DFT results

Zn substituting for Cu in Cu2FeGeSe4 (Fmm2) (1 in 8) was studied in BEEF-vdW, where its density of states within about 0.4 eV of the Fermi level equals 0.355 states/eV per atom, its net spin moment of the cell equals 0.000 μB and its largest spin moment on one atom equals 2.978 μB.
BaGa3Al (No. 107) was studied in hybrid DFT (HSE06) (remark: doubtful: it includes the strain energy of another functional's geometry), where its formation energy equals -0.4 eV per atom.
Ta2NiRh3 (No. 5) was studied in RPA@r2SCAN (remark: doubtful: it includes the strain energy of another functional's geometry), where its energy of mixing from TaRh2 and TaNi2 in the Immm structure equals -18.54 meV/atom.
The Sc_Hf defect in Sr2HfSnO6 (No. 14) (1 in 4) was studied in DFT (r2SCAN), where its lattice constant a equals 5.748 Å, its lattice constant b equals 5.762 Å, its lattice constant c equals 9.955 Å, its mean distance from the doped site to its 6 nearest neighbours equals 2.090 Å and its change in volume per atom equals 0.140 %.
Within DFT (r2SCAN), K3RbCu2Au2Cl4Br8 (P-4m2) is found to have a volume of 29 Å³ per atom.
Ti3TaCoAl5 (P4mm) was studied in DFT (r2SCAN), where its lattice constant a equals 2.810 Å and its lattice constant c equals 19.22 Å.
Within DFT-PBEsol, TiCu9 (No. 12) is found to have a density of states within about 0.4 eV of the Fermi level of 0.425 states/eV per atom.
The Pt_Ir defect in Ca2La2Ir (No. 10) (1 in 6) was studied in hybrid DFT (HSE06), where its substitution energy equals -0.7 eV.
V substituting for Ta (4-fold site) in Ta2W2S7Te (P1) (1 in 4) was studied in rVV10 (remark: doubtful: it relaxed to a cell whose proportions differ from the given one's by over 8%), where its substitution energy equals 0.4 eV.
Within DFT (LDA), the (0 1 0) face of Ca2Ir2InSn3 (No. 8) (6.5 Å film) (remark: doubtful) is found to have a density of states within about 0.2 eV of the Fermi level of 0.725 states/eV per atom.
Within DFT-PBEsol, the (100) surface of Rh3Cu (I4/mmm) (9.3 Å film) is found to have a density of states within about 0.2 eV of the Fermi level of 1.791 states/eV per atom.
The Se_Mo^{0} defect (next to 6 S) in NbMo3S7Se (No. 6) (24-atom cell) was studied in r2SCAN+D3(BJ), where its density of states within about 0.4 eV of the Fermi level equals 0.191 states/eV per atom.
Within GW (G₀W₀@r2SCAN), the (100) surface of CsNaHgTe2 (I-4m2) (7.1 Å film) is found to have a calculated smallest direct gap of 2.209 eV.
Nb4GaC2P (No. 187) was studied in hybrid DFT (HSE06), where its calculated band gap equals 0.0 eV.
The (100) surface of LaPdMnGe2 (I-4m2) (8.5 Å film) was studied in DFT-PBEsol, where its calculated band gap equals 0.0 eV.
La2Ru2Al (Immm) was studied in DFT-PBEsol, where its formation energy equals -0.3 eV per atom.
The (11-20) surface of MoMnGaC (P-3m1) (7.4 Å film) was studied in hybrid DFT (HSE06), where its magnetic moment equals 0.8 μB per atom.
The (0 1 0) face of Cu2NiO3 (No. 59) (9.3 Å film) was studied in DFT (r2SCAN) (remark: not the ground state; doubtful), where its work function equals 4.8 eV.
Within hybrid DFT (HSE06), the Na_Rb defect in Rb2KVOF5 (No. 107) (1 in 6) (remark: doubtful) is found to have a calculated widest gap near the Fermi level of 3.812 eV.
Within DFT-PBEsol, EuIrSn2 (Cmcm) is found to have a volume of 22 Å³ per atom.
SiN2 (Pa-3) was studied in hybrid DFT (HSE06), where its calculated smallest direct gap equals 7.462 eV and its median energy of the optical transitions equals 12.64 eV.
Within hybrid DFT (HSE06), the In_Y defect (site 1 of 2) in Y6SiS5 (No. 12) (1 in 18) is found to have a density of states within about 0.4 eV of the Fermi level of 0.291 states/eV per atom.
A slab model of the (100) surface of Pd4Au5 (about 8 Å thick ({110} on the underlying cubic axes)) was studied in hybrid DFT (HSE06), where its density of states within about 0.2 eV of the Fermi level equals 0.389 states/eV per atom.
Ti3Co2Al (No. 123) was studied in DFT-PBEsol, where its formation energy equals -0.4 eV per atom.